First-principles data

amorphous SiO$_2$ surface at a coverage of 4.1 OH per nm², C atom (in C2H7O2Si; bonded to 3 H and Si) of the adsorbed product of the step O-SiMe(OMe)2* + H2O → O-SiMe(OH)(OMe)* + MeOH (earlier: SiMe(OMe)3 binds at O-H and loses OMe as MeOH), surface coverage 0.69 nm⁻² / PBEsol ΔSCF on r2SCAN+rVV10 geometries (remark: its lab check passed, but had no case like this; one small patch, and a learned potential made the glass; the surface is metastable, as it has a lower form; the product may have lower forms) / C 1s binding energy (referenced to the vacuum level of the adsorbate-free surface, calibrated to one measured line) 290.12 eV
clean m-HfO$_2$(-111), C atom (in C3H9OSi; bonded to 3 H and Si; C-Si 1.88 Å) of reacted SiMe3(OH) (split into C3H9OSi (on Hf) and H (on O)), surface coverage 0.76 nm⁻² / HSE06 ΔSCF on r2SCAN+rVV10 geometries (remark: its lab check passed, but had no case like this; other products may be lower) / C 1s binding energy (referenced to the vacuum level of the adsorbate-free surface, calibrated to one measured line) 289.05 eV